Simulation summary

rev-vdW-DF2 gives the dissociation of adsorbed Si2H6 into adsorbed SiH3SiH2 and H on O-precovered Mo(110) (8.0 O atoms per nm²) (surface cell area 1.12 nm²) (remark: the layer rearranges into a higher form than its reference, and a lower one may exist) a Si–H distance in the transition state, breaking bond of 1.72 Å, a magnitude of the TS imaginary frequency with the slab atoms held fixed of 139 cm-1, a net Bader charge on the adsorbate in the activated complex of -0.71 e and a ZPE difference between transition state and initial state of -0.03 eV.
binary-encounter-Bethe (BEB) theory on Hartree-Fock orbitals with an ωB97M-V threshold predicts that gaseous Si(vinyl)F2 (name: difluoro(vinyl)silicon) (remark: not checked against measurements) has a total ionisation cross section σ_ion for 10 eV electrons of 0.146 Å², a total ionisation cross section σ_ion for 12 eV electrons of 0.429 Å², a total ionisation cross section σ_ion for 15 eV electrons of 1.09 Å², a total ionisation cross section σ_ion for 20 eV electrons of 2.45 Å², a total ionisation cross section σ_ion for 30 eV electrons of 5.22 Å² and a total ionisation cross section σ_ion for 50 eV electrons of 7.84 Å².
GGA-PBEsol gives (Zn, W)-codoped w-AlN with Zn on 6.25% and W on 2.08% of cation sites (no applied stress, one quasirandom Al44Zn3WN48 supercell, lowest-energy route found for polarity inversion of 48 f.u., path unconstrained) (remark: not checked against measurements) a polarization switching barrier of 76.3 meV per formula unit.
LDA on rescaled PBEsol geometries gives the close-packed B-type step (triangular microfacet) on the (111) surface of Rh in #225 (unreconstructed, monatomic height) (remark: the same calculation in r2SCAN+rVV10 missed its lab check) a line energy of an isolated step (extrapolated from terraces 5.4 to 14.6 Å wide) of 206.6 meV/Å.
r²SCAN predicts that V_ZrV_Al in ZrAl in #63 (remark: this method missed its lab check on diffusion in compounds; a lower path may exist; uses lower magnetic states in which it wasn't relaxed) has an Em (∥ a) of 1.00 eV, a diffusion activation energy Q along the a axis, defect formation plus migration, stoichiometric composition at 300 °C of 5.50 eV, an Em along b of 2.12 eV, an activation energy for diffusion along b (formation + migration), stoichiometric crystal at 300 °C of 6.62 eV, a c-axis migration barrier of 1.06 eV and a defect formation energy plus migration barrier along the c axis, stoichiometric crystal at 300 °C of 5.56 eV.
r2SCAN+rVV10 gives the reaction O-H* + HfCpCl3 → O-HfCl3* + CpH (HfCpCl3 = trichloro(cyclopentadienyl)hafnium) on amorphous HfO2 surface with an OH density of 6.7 nm⁻² (1.19 nm² supercell) (remark: one patch of a glass that a learned potential made) a zero-point vibrational energy (ZPVE) correction to the transition-state energy vs separated reactants of -0.12 eV.
optB88-vdW//rev-vdW-DF2 gives the reaction 1/2 [RuF5]2(g) + 5/4 SiH4(g) → Ru(s) + 5/4 SiF4(g) + 5/2 H2(g) (remark: this method missed its lab check, putting depositions too far uphill) an electronic energy change of the reaction, ΔE of -9.75 eV, a Gibbs reaction energy at 200 °C, all gases at 1 bar each of -10.87 eV, a Gibbs reaction energy at 300 °C, all gases at 1 bar each of -11.09 eV and a Gibbs reaction energy at 400 °C, all gases at 1 bar each of -11.30 eV.
RPBE on r2SCAN geometries predicts that an extra V atom in amorphous TiN (relaxed from the largest voids, mean over sites) (remark: the same calculation in r2SCAN missed its lab check; a learned potential made the glass; the electronic state varies in some hops; single hops understate the barrier to diffusion) has a single-hop diffusion barrier, easiest hop of 1.81 eV and a solution energy at the transition state of the lowest-barrier hop (bulk V reference) of 1.66 eV.